Simulation summary

- amorphous InGaZnO4, O atom (bonded to 1 In, 1 Ga and 2 Zn; 3.73 Å from the defect) at an O vacancy holding one H (charge +1; as H on metal; the missing O was bonded to 2 In and 1 Zn; nearest metals In at 2.1 Å, In at 2.1 Å, Zn at 2.3 Å, Ga at 2.9 Å and Zn at 3.1 Å): HSE06 on r²SCAN geometries (remark: such values missed their lab check; a learned potential made the glass; the structure isn't a minimum in HSE06) ¹⁷O quadrupole coupling constant (C_Q) 1.70 MHz